Calculated properties

r²SCAN gives ZrTiSn [P4/nmm] a theoretical band gap in the presence of spin-orbit coupling of 0.00 eV.
HSE06 gives BaAuSb [#187] a theoretical band gap in the presence of spin-orbit coupling of 0.00 eV.